First-principles data

Crystal	Space group	Method	Result
PdPtSi	P-62m	r2SCAN	bulk modulus B_0 212 GPa
Sr4BiTe2Br	I4/mmm	r2SCAN+rVV10	V_zz(Br) 0.70 ×10²¹ V/m²; asymmetry parameter of the electric field gradient at Br 0.00; magnitude of C_Q(Br) 5.19 MHz; Br NQR frequency ν_NQR (highest line) 2.60 MHz